Simulation summary

Task: estimate the r²SCAN result for orthorhombic MgCd2ZnTe4 (Pmm2).
Answer: volume 33 Å³ per atom

Q: What does GGA-PBEsol give for trigonal K2Mg2Si2O7 (P-31m) (at a pressure of 3 GPa) (remark: without LO-TO splitting)?
A: The highest zone-center phonon is 940 cm⁻¹.

Q: What does r²SCAN give for tetragonal PtAu3 (P4/mmm)?
A: The volume is 17 Å³ per atom.

Q: What does r²SCAN give for orthorhombic Mo2CuB2 (Immm)?
A: The density is 8.798 g/cm³, the mean distance to the nearest neighbour is 2.068 Å, the lattice constant a is 3.188 Å, the lattice constant b is 4.599 Å, the lattice constant c is 7.133 Å and the mean distance from the Cu site to its 4 nearest neighbours is 2.125 Å.

Q: What does r²SCAN give for AlBP2 (R3m) (at 4 GPa) (remark: without LO-TO splitting)?
A: The highest zone-center phonon is 732 cm⁻¹.

Task: estimate the DFT-LDA result for hexagonal PtPb (P6_3/mmc).
Answer: theoretical band gap 0.0 eV

Task: estimate the r²SCAN result for tetragonal Mg2AuIn (P4/mmm).
Answer: volume 20 Å³ per atom

Task: estimate the r²SCAN result for monoclinic Zn5Ag3Al4 (Cm).
Answer: formation energy 0.0 eV per atom

Task: estimate the mBJ result for orthorhombic CaSnTi2O6 (Amm2).
Answer: electron effective mass 1.61 electron masses

Q: What does SevenNet-0 (machine-learned potential) give for monoclinic Cs2RbCdF6 (C2/m) (remark: without LO-TO splitting)?
A: The highest zone-center phonon is 337 cm⁻¹.

Q: What does GGA-PBEsol give for rhombohedral Si4GeSn3 (R3m)?
A: The elastic constant C33 is 119.9 GPa, the elastic constant C44 is 28.48 GPa, the Poisson's ratio (Hill average) is 0.296, the Vickers hardness (empirical estimate) is 4.209 GPa, the longitudinal speed of sound in a polycrystal is 4.657 km/s and the transverse speed of sound in a polycrystal is 2.505 km/s.

Task: estimate the r²SCAN result for orthorhombic Ti5Ru (Cmmm).
Answer: density of states within about 0.2 eV of the Fermi level 1.115 states/eV per atom

Q: What does r²SCAN give for rhombohedral RbLaIn2Br6 (R3)?
A: The volume is 41 Å³ per atom.

Q: What does GAM give for tetragonal Sc2AlN3 (I4/mmm) (+2.25% [001] uniaxial strain, lateral dimensions fixed)?
A: The theoretical band gap is 0.4 eV.

Q: What does HSEsol give for monoclinic InAl3Ga2N6 (Cm)?
A: The theoretical band gap is 3.7 eV.

Q: What does PET-MAD-S 1.6 (machine-learned potential) give for orthorhombic Ga4AlN4Sb (Imm2)?
A: The elastic Debye temperature is 510.8 K.